Compound & Symmetry & Theory & Heat of formation [eV/atom] \\
\hline
hexagonal Zr$_4$AuSnC$_2$ & P-6m2, #187 & r2SCAN & -0.8 \\
monoclinic KTlMn$_2$Cl$_6$ & C2/c, #15 & r²SCAN+U+rVV10 & -1.6 \\
Nb5Ru & Cmmm & r2SCAN & -0.2 \\
orthorhombic Ca$_6$GaSi$_2$ & Immm, #71 & r2SCAN & -0.4 \\